{"compound": "Sc5Mg4", "space_group": "P63/mcm", "method": "r2SCAN", "DOS at the Fermi level [per eV per atom]": 1.00}